compound	system	functional	result
two-atom system of uncharged N and Mg in free space	lowest electronic state found, spin-unrestricted	scalar-relativistic r²SCAN	⟨S²⟩ at 0.3 Å 0.76; ⟨S²⟩ at 0.35 Å 0.76; ⟨S²⟩ at 0.4 Å 0.93; ⟨S²⟩ at 0.45 Å 0.79; ⟨S²⟩ at 0.5 Å 0.76; ⟨S²⟩ at 0.6 Å 0.75
two-atom system of uncharged He and Si in free space	lowest electronic state found, spin-unrestricted	scalar-relativistic r²SCAN	⟨S²⟩ at 0.05 Å 2.01; ⟨S²⟩ at 0.07 Å 2.01; ⟨S²⟩ at 0.1 Å 2.01; ⟨S²⟩ at 0.125 Å 2.01; ⟨S²⟩ at 0.15 Å 2.01; ⟨S²⟩ at 0.2 Å 2.01
an isolated pair of neutral Ca and W atoms	lowest electronic state found, spin-unrestricted	scalar-relativistic r²SCAN	⟨S²⟩ at 2.2 Å 6.28; ⟨S²⟩ at 2.4 Å 12.04; ⟨S²⟩ at 2.6 Å 12.03
an isolated pair of neutral I and Ba atoms	lowest electronic state found, spin-unrestricted	scalar-relativistic r²SCAN	⟨S²⟩ at 1.4 Å 3.76; ⟨S²⟩ at 1.5 Å 3.76; ⟨S²⟩ at 1.6 Å 3.76; ⟨S²⟩ at 1.8 Å 0.75; ⟨S²⟩ at 2 Å 0.75; ⟨S²⟩ at 2.2 Å 0.75
two-atom system of uncharged Na and Cl in free space	lowest electronic state found, spin-unrestricted	scalar-relativistic r²SCAN	⟨S²⟩ at 0.4 Å 6.00; ⟨S²⟩ at 0.45 Å 2.01; ⟨S²⟩ at 0.5 Å 0.00; ⟨S²⟩ at 0.6 Å 0.00; ⟨S²⟩ at 0.7 Å 0.00; ⟨S²⟩ at 0.8 Å 0.00
an isolated pair of neutral Ru and Cs atoms	lowest electronic state found, spin-unrestricted	scalar-relativistic r²SCAN	⟨S²⟩ at 2.4 Å 3.77
two-atom system of uncharged Sn and Lu in free space	lowest electronic state found, spin-unrestricted	scalar-relativistic r²SCAN	⟨S²⟩ at 2.6 Å 3.82
an isolated pair of neutral N and Rh atoms	lowest electronic state found, spin-unrestricted	scalar-relativistic r²SCAN	⟨S²⟩ at 0.45 Å 2.04; ⟨S²⟩ at 0.5 Å 2.01; ⟨S²⟩ at 0.6 Å 2.01; ⟨S²⟩ at 0.7 Å 0.00; ⟨S²⟩ at 0.8 Å 0.00; ⟨S²⟩ at 0.9 Å 0.00
an isolated pair of neutral Cr and Y atoms	lowest electronic state found, spin-unrestricted	scalar-relativistic r²SCAN	⟨S²⟩ at 1.2 Å 0.75; ⟨S²⟩ at 1.3 Å 0.75; ⟨S²⟩ at 1.4 Å 0.76; ⟨S²⟩ at 1.5 Å 0.76; ⟨S²⟩ at 1.6 Å 3.79; ⟨S²⟩ at 1.8 Å 3.92
two-atom system of uncharged Ga and Nb in free space	lowest electronic state found, spin-unrestricted	scalar-relativistic r²SCAN	⟨S²⟩ at 0.3 Å 0.00; ⟨S²⟩ at 0.35 Å 0.00; ⟨S²⟩ at 0.4 Å 0.00; ⟨S²⟩ at 0.45 Å 0.00; ⟨S²⟩ at 0.5 Å 0.00; ⟨S²⟩ at 0.6 Å 2.01
two-atom system of uncharged Cu and Xe in free space	lowest electronic state found, spin-unrestricted	scalar-relativistic r²SCAN	⟨S²⟩ at 2.2 Å 0.76; ⟨S²⟩ at 2.4 Å 0.76; ⟨S²⟩ at 2.6 Å 0.75
two-atom system of uncharged Zr and Cd in free space	lowest electronic state found, spin-unrestricted	scalar-relativistic r²SCAN	⟨S²⟩ at 0.7 Å 6.02; ⟨S²⟩ at 0.8 Å 6.03; ⟨S²⟩ at 0.9 Å 6.03; ⟨S²⟩ at 1 Å 6.03; ⟨S²⟩ at 1.1 Å 6.03; ⟨S²⟩ at 1.2 Å 6.03
an isolated pair of neutral S and Ti atoms	lowest electronic state found, spin-unrestricted	scalar-relativistic r²SCAN	⟨S²⟩ at 1.6 Å 2.01; ⟨S²⟩ at 1.8 Å 2.02
neutral Ar atom interacting with a second neutral Ar atom in vacuum	lowest electronic state found, spin-unrestricted	scalar-relativistic r²SCAN	⟨S²⟩ at 0.45 Å 2.00; ⟨S²⟩ at 0.5 Å 2.00; ⟨S²⟩ at 0.6 Å 2.01; ⟨S²⟩ at 0.7 Å 2.40; ⟨S²⟩ at 0.8 Å 2.00; ⟨S²⟩ at 0.9 Å 2.00
two-atom system of uncharged Cl and Tl in free space	lowest electronic state found, spin-unrestricted	scalar-relativistic r²SCAN	⟨S²⟩ at 0.3 Å 2.01; ⟨S²⟩ at 0.35 Å 2.00; ⟨S²⟩ at 0.4 Å 2.01; ⟨S²⟩ at 0.45 Å 2.03; ⟨S²⟩ at 0.5 Å 2.01; ⟨S²⟩ at 0.6 Å 2.00
an isolated pair of neutral Ti and Rh atoms	lowest electronic state found, spin-unrestricted	scalar-relativistic r²SCAN	⟨S²⟩ at 0.25 Å 0.76; ⟨S²⟩ at 0.3 Å 0.75; ⟨S²⟩ at 0.35 Å 0.75; ⟨S²⟩ at 0.4 Å 0.76; ⟨S²⟩ at 0.45 Å 0.76; ⟨S²⟩ at 0.5 Å 3.76